InGaBi2 (P-4m2), (001) surface, 19.2 Å film by WC → vacuum work function 4.15 eV
HfSnS2Se2 (No. 156), arsenic substituting for selenium (next to 3 Sn), substitution level 1/8 by rVV10 → computed width of the largest electronic gap close to EF 0.373 eV, computed E_gap (HOMO-LUMO) 0.000 eV
2H-SnS2 (P-3m1) by PBE+D3(BJ) → computed smallest direct gap 1.676 eV; vs experiment: smallest direct gap = 2.88 eV (CdI2 type, single crystal, forbidden direct transitions, optical absorption)
1T-TiSe2 (P-3m1), neutral Li interstitial, 27-atom cell, Ti-rich by LDA (remark: doubtful: it includes the strain energy of another functional's geometry) → formation enthalpy -1.81 eV